First-principles data

compound; symmetry; system; method; remark; result
Ca2SrO3; P-3m1; O-site Cl, on the 1b lattice site at 0, 0, 0.5; hybrid DFT (HSE06); -; "E(1+/0) - E_VBM 4.97 eV; E_CBM - E(1+/0) 0.03 eV"
ScYO3; Ibca; Y-site Mg, 8e (0, 0.25, 0.04); DD-RSH-CAM; -; "E(2+/1+) - E_VBM 1.76 eV; E_CBM - E(2+/1+) 5.18 eV; E(1+/0) - E_VBM 1.95 eV; E_CBM - E(1+/0) 4.99 eV; E(0/1-) - E_VBM 2.18 eV; E_CBM - E(0/1-) 4.76 eV"
Pt2SnS6; C2/m; Cl on S's site, site 4i at 0.33 0 0.9; r2SCAN+rVV10 with HSE06 band edges; further charges may be stable; "E(1+/0) - E_VBM 1.30 eV; E_CBM - E(1+/0) 0.63 eV"
quartz (SiO2); P3221; O-site As; r2SCAN with HSE06 band edges; further charges may be stable; "E(3+/2+) - E_VBM 1.06 eV; E_CBM - E(3+/2+) 6.71 eV; E(2+/1+) - E_VBM 2.19 eV; E_CBM - E(2+/1+) 5.59 eV; E(1+/0) - E_VBM 2.47 eV; E_CBM - E(1+/0) 5.31 eV"